amorphous In-Ga-Zn oxide (In:Ga:Zn = 3:1:1), Zn atom (bonded to 4 O; 3.67 Å from the defect) at interstitial H (charge -1; as a hydroxyl; nearest metals In at 2.7 Å, In at 2.7 Å, In at 2.7 Å, In at 2.8 Å and Ga at 3.1 Å); DFT (r2SCAN) (remark: such values missed their lab check; a learned potential made the glass; metals trap two of the electrons, and in HSE06 such forms are almost never as stable as charge +1; includes a lasting rearrangement of the glass); ⁶⁷Zn NQCC (C_Q): 12.3 MHz; asymmetry parameter of the nuclear quadrupole interaction: 0.15
interstitial hydrogen near the SiO2/Si(111) heterointerface, 2.0 Å from interface 1 in a-SiO2, bonded to 1 O for q = +1 and to 1 Si for q = -1; hybrid DFT (HSE06) (remark: one site in one model; its depth differs with its charge); net magnetic moment (spin only) in charge state -1: 0.00 μB; d(H–Si), shortest bond of the H atom, q = -1: 1.525 Å; q_IAO(H), charge state -1: -0.18 e
atomic iodine adsorbed on ruthenium (0001) with iodine preadsorbed at 4.9 atoms/nm², slab cell with a surface area of 1.02 nm²; rev-vdW-DF2; d_min(I–Ru), adsorbate I to surface Ru: 2.67 Å
F on O's site in amorphous In-Ga oxide (In:Ga = 1:2), at an O site originally bonded to Ga at 1.78 Å, In at 2.05 Å, In at 2.12 Å; DD-PBE0 (remark: a learned potential made the glass; not checked against measurements; one site in one model); Fermi level, counted upwards from the conduction band minimum, at which the ion takes two electrons and parts into a neutral O vacancy and a distant ion (charge +1): -0.18 eV
hydroxylated α-cristobalite SiO2(101) (single silanols, 4.9 OH/nm²), band of the torsion of OH bonded to Si (mixed with the torsion of OH bonded to Ge; one mode per cell) at the reacting site before the step Ge-O-H* + Hf(NMe2)4 → Ge-O-Hf(NMe2)3* + HNMe2 (earlier: GeCl4 binds at O-H and loses Cl as HCl, then H2O replaces the grafted group's Cl with OH, releasing HCl (three times)), 1.6 nm² per periodic cell; DFT (PBEsol) (remark: not checked against measurements; less sure, as it couples to atoms that were held); per-cell infrared absorption intensity for light polarized normal to the surface: 1.3 km/mol
one extra Ir atom in carbon-doped silicon oxide (SiCOH) with a 1:3 methyl-to-Si ratio, net charge -1, Fermi energy at midgap, cell average over ground-state sites; PBEsol on r²SCAN geometries (remark: not checked against measurements; the glass is a bond-switching model); solution energy with bulk iridium as the reference state: 4.88 eV; insertion energy relative to an isolated Ir atom: -3.49 eV
EtOH adsorbed on fluorinated monoclinic ZrO2(001), with 7.5 bridging F per nm², coverage 0.93 × 10¹⁴ cm⁻², molecular state; HSE06-D3//r²SCAN+rVV10 (remark: not checked against measurements); adsorption energy (negative if bound): -1.42 eV
diffusion of the pair of substitutional Cu and a vacancy on Al sites along the Σ5 (310)[001] symmetric tilt grain boundary in L12 Al3Sc; DFT (r2SCAN) (remark: not checked against measurements); energy barrier to migration along [001]: 1.30 eV; energy barrier to migration along [1-30]: 2.36 eV; migration barrier along the easiest direction, referenced to bulk: 0.15 eV; migration barrier in the easiest direction minus the bulk's, plus the segregation energy: -1.62 eV
fluorinated wurtzite ZnO(10-10), with 11.9 F per nm², ligand transfer F* + Al(CH3)2(OCH3) → OCH3* + AlF(CH3)2, which hands OCH3 to a top Zn atom (originally bonded to 4 F and 1 O), 1.34 nm² cell; r²SCAN+rVV10 (remark: other bonds change too; the surface is metastable, as it has a lower form); O-Zn distance of the newly formed bond in the product: 1.94 Å
bare (001) surface of C54-TiSi2, C atom (bonded to 3 H and N; C-N 1.44 Å) of intact adsorbed SiH(NMe2)3, 0.64 nm⁻² coverage; PBEsol ΔSCF on r²SCAN+rVV10 geometries (remark: its lab check passed, but had no case like this; the thin slab distorts; the surface is metastable, as it has a lower form); binding energy of the C 1s photoemission line (zero at the Fermi level, calibrated using one measured line): 286.20 eV
gaseous Mo(iPrCp)2, name: bis(isopropylcyclopentadienyl)molybdenum; binary-encounter-Bethe (BEB) theory on G0W0 levels//ωB97X-D3(BJ) (remark: not checked against measurements); peak electron-impact TICS: 50.3 Å²; position of the maximum in the electron ionisation cross-section: 69 eV
the reactant complex of the gas-phase ligand exchange NbHCl4 + AlH3 → NbH2Cl3 + AlH2Cl, singlet; ωB97X-D3(BJ); entropy change from the isolated reactants at 298 K and 1 bar: -157.6 J/(mol K); Nb–Al bond length (additional bond between the reactants): 2.84 Å; bond order (Mayer) of the additional Nb···Al bonding interaction between the reactants: 0.45; H–Al bond length (additional bond between the reactants): 1.72 Å; bond order (Mayer) of the additional H···Al bonding interaction between the reactants: 0.41; sum of Hirshfeld atomic charges Σq over the fragment from reactant 1: 0.04 e
the reaction CHCHCH* → C2H2* + CH* on Al-terminated Ni2Al3(10-11); rev-vdW-DF2 (remark: not checked against measurements); reaction energy at infinite separation of the adsorbed species: -0.68 eV
fcc Cu Σ3(111)[1-10] symmetric tilt GB (coherent twin) with Ni solute, areal solute density 1.51 atoms/nm²; DFT (PBEsol) (remark: the same calculation in r2SCAN missed its lab check; the solute's site lies off the boundary plane); energy change on moving the solute from its most stable bulk Cu site to the most stable segregation site (negative if bound): 0.01 eV
monoclinic HfO2, complex of a Ba dopant on a Hf site and a Ta dopant on a Hf site, lowest-energy structure taken separately for each charge; hybrid DFT (HSE06) (remark: the spin is unsure; the pair may not be bound; the supercell may bias an open shell's anisotropy; not checked against measurements); change in charged-state formation energy at E_F = VBM, q = -3, hydrostatic ΔV/V = -1.5%: 418 meV; change in charged-state formation energy at E_F = VBM, q = -3, hydrostatic ΔV/V = +1.5%: -417 meV; formation enthalpy change of the defect in charge state -3 with +2% equibiaxial strain in the (001) plane, Fermi energy at the valence-band edge: -922 meV; change in defect formation energy at -1% strain under uniaxial stress along [100], charge state -3, Fermi level at the VBM: 240 meV; change in defect formation energy at +1% strain under uniaxial stress along [100], charge state -3, Fermi level at the VBM: -252 meV
amorphous Ga-Zn oxide (Ga:Zn = 5:1), Ga atom (bonded to 4 O; to 5 O without the defect; 3.02 Å from the defect) at interstitial H (charge -1; as H on metal; nearest metals Ga at 1.6 Å, Ga at 1.6 Å, Ga at 2.9 Å, Ga at 3.0 Å and Ga at 3.3 Å); HSE06 on r²SCAN geometries (remark: such values missed their lab check; a learned potential made the glass; usually not the lowest form at this charge); gallium-71 quadrupolar coupling C_Q: -14.8 MHz
amorphous Ga-Zn oxide (Ga:Zn = 2:1), Ga atom (with a share of the trapped electrons; neighbours O at 1.90, 1.92 and 1.93 Å; nearest metal Ga at 2.42 Å; 1.61 Å from the defect) at an O vacancy with one H 3.6 Å away (charge -1; as H on metal; the missing O was bonded to 2 Ga and 1 Zn; the metals nearest to the vacant site are Ga at 1.5 Å, Ga at 1.6 Å, Zn at 2.1 Å, Ga at 3.2 Å and Ga at 3.2 Å); DFT (r2SCAN) (remark: a learned potential made the glass; metals trap two of the electrons; includes a lasting rearrangement of the glass); gain ΔN_s in sphere-integrated s-state occupation, referenced to the same atom in the defect-free system: 0.10
clean Mo(110), intact adsorbed CH3F, 0.89 nm⁻² coverage; r²SCAN on r²SCAN+rVV10 geometries; work function Φ of the adsorbate/substrate system: 3.97 eV
Ru(CH3NC(CH3)NCH2)(Me-amd)(CO)2 adsorbed on Al/Ru-terminated RuAl(110), Me-amd: N,N'-dimethylacetamidinate; rev-vdW-DF2; d_min(O–Ru), adsorbate O to surface Ru: 2.23 Å; C-H bond length of the adsorbed species: 1.17 Å; longest C–N bond in the adsorbed species: 1.49 Å; C–C bond length in the adsorbate: 1.51 Å; longest Ru–N bond in the adsorbed species: 2.23 Å; longest Ru–C bond in the adsorbed species: 2.06 Å
ordered Hf0.5Zr0.5O2 in Pc, complex of a La dopant on a Zr site and a W dopant on a Hf site, polar orthorhombic phase, Hf and Zr in alternate (001) planes, charge -3, spin 1, about C1 symmetry, nucleus: O with 2 Zr at 2.14 to 2.22 Å, 1 W at 2.21 Å and 1 Hf at 2.24 Å, 2.21 Å from the atom with the most spin; r²SCAN on HSE06 geometries; e²qQ/h for ¹⁷O: 1.31 MHz; spin-up minus spin-down electron count in the atom's Voronoi cell: 0.073 electrons
the gas-phase ligand exchange Ni(EtCp)2 + AlCl3 → Ni(EtCp)Cl + Al(EtCp)Cl2; transition-state theory with Eckart tunneling on ωB97M-V//ωB97X-D3(BJ) (remark: not checked against measurements; overstated, as the saddle lies below the reactants); log₁₀[k_∞(100 °C)/(cm³ molec⁻¹ s⁻¹)]: -15.6; log₁₀[k_∞(200 °C)/(cm³ molec⁻¹ s⁻¹)]: -14.1; log₁₀[k_∞(300 °C)/(cm³ molec⁻¹ s⁻¹)]: -13.4; log₁₀[k_∞(400 °C)/(cm³ molec⁻¹ s⁻¹)]: -13.5
reaction Ti(CH3)2Cp2* → Ti(CH3)2(Cp)* + (Cp)* on Si-terminated TiSi(210) (axes b < c < a); RPBE//rev-vdW-DF2 (remark: DFT didn't follow the whole path; the saddle is mainly another motion than the bond's breaking; the reactant is unbound in this method, so this means little); E_TS − E_IS, with the adsorbed reactant as initial state: 1.57 eV
MgO(100) (clean surface), etch step *MgBr + HBr(g) → *MgBr-Br + H (on 1 O) (HBr splitting its H-Br bond; once the site has reacted with 1 HBr), A_cell = 1.41 nm²; r²SCAN+rVV10 (remark: the molecule first splits at other atoms); zero-point energy term ΔZPE in the reaction barrier from the adsorbed state: -0.01 eV; zero-point energy correction to the TS energy with respect to the isolated reactants: 0.01 eV
diffusion of the interstitial H along the (111) twin boundary in MnP-type NiSi; RPBE (remark: not checked against measurements); energy barrier to migration along [1-10]: 0.82 eV; migration energy barrier for the in-plane direction perpendicular to [1-10]: 0.82 eV; migration barrier along the easiest direction, referenced to bulk: 0.56 eV; migration barrier in the easiest direction minus the bulk's, plus the segregation energy: -0.15 eV
hexagonal 4H-SiC(0001) with one OH per top-layer Si, ordered monolayer of the aminosilane C15H35NOSi (O-H* + R-SiMe2(NMe2) → O-SiMe2R* + HNMe2, R = 11-hydroxyundecyl), coverage 2.04 molecules nm⁻², 1 per surface cell; rev-vdW-DF2 (remark: this kind of calculation missed its lab check; on the hexagonally stacked one of this polytype's two terraces; such tilts were far too large; the reference surface relaxed to a lower form); chain tilt angle from the surface normal: 68 degrees
F⁻ attack on a Si(OSiH3)F2-OSiH3 cluster representing SiO2 with Si–O bond rupture in aqueous medium, extra explicit waters: 2, etchant: 1 M, mechanism: associative; B3LYP-D4/C-PCM (remark: this method missed its lab check); rise in G at 25 °C evaluated between the same two points as the ωB97M-V barrier: 62.4 kJ/mol
bilayer of MoSiGeN4 (N-Si-N-Mo-N-Ge-N from the bottom) in AbBcBbA BcCaCcB stacking, anion positions in capital letters, lowest atomic plane first; rev-vdW-DF2 (remark: not checked against measurements); distance from the top atomic plane of the lower layer to the bottom atomic plane of the upper layer: 2.960 Å; change in electrostatic potential from the bottom vacuum to the top vacuum: -958.2 mV; rigid-layer shear (C) mode frequency: 15.6 cm-1; layer-breathing phonon frequency with the layers treated as rigid: 29.2 cm-1
reaction Co(iPr-amd)2* → Co(CH3CH(CH3)NC(CH3)NC(CH3)CH3)(iPr-amd)* + H* on Co/Si-terminated CoSi(100) precovered with 1.9 N(CH3)2 per nm², 1.56 nm² cell, iPr-amd: N,N'-diisopropylacetamidinate; RPBE//rev-vdW-DF2 (remark: close to its periodic image, so may depend on the cell's size; the barrier may be far too high, as the path may not begin at the reactant's lowest pose; may be bound too weakly, as this method favours another spin; the reactant is unbound in this method, so this means little); E_TS − E_IS, with the adsorbed reactant as initial state: 2.53 eV
substitutional B on the Zr site in amorphous Ru50Zr50, average over sites; RPBE on r²SCAN geometries (remark: not checked against measurements; a learned potential made the glass; only 1 site gave a value; sites were chosen for an easy hop of the host's atom); E_m into a neighbouring V_Zr: 0.45 eV
In-Ga-Zn oxide (amorphous, 1:3:6 metal atomic ratio), O atom (bonded to 4 Zn; 2.52 Å from the defect) at an O vacancy (charge 0; the missing O was bonded to 1 Ga and 2 Zn; nearest metals Zn at 1.3 Å, Ga at 1.6 Å, Ga at 2.8 Å, Zn at 2.9 Å and Zn at 3.4 Å); DFT (r2SCAN) (remark: such values missed their lab check; a learned potential made the glass); ¹⁷O quadrupolar coupling constant C_Q: 2.24 MHz; asymmetry parameter of the nuclear quadrupole interaction: 0.80
polar Pca2₁ phase of ZrO2 with 12.5 cat.% Al and compensating vacancies on 3.12% of O sites, (001) layer biaxially strained by +2%, one Zr28Al4O62 quasirandom cell, no configurational averaging; r²SCAN+rVV10 (remark: the polar phase is strongly distorted; a more distorted form of the stress-free polar phase is lower); crystal volume per cation-sublattice site: 34.47 Å^3; average polar anion displacement relative to the fluorite structure: 0.161 Å; average biaxial film stress σ_f (compressive negative): 6.6 GPa
interstitial hydrogen near the interface of SiO2 with Si0.75Ge0.25(110) pseudomorphically strained to Si, on the a-SiO2 side, 0.4 Å from interface 1, bonds to Si: 1 at charge +1, 1 at charge -1; hybrid DFT (HSE06) (remark: one site in one model; a metastable level; its rebonding leaves an atom further out short of a bond; this method missed its lab check); ε(0/-1) − E_VBM, Si0.75Ge0.25: 0.00 eV; (0/-1) charge transition level below the CBM of Si0.75Ge0.25: 0.90 eV; 0/-1 CTL referenced to the VBM of amorphous SiO2: 3.81 eV; (0/-1) charge transition level below the CBM of amorphous SiO2: 3.66 eV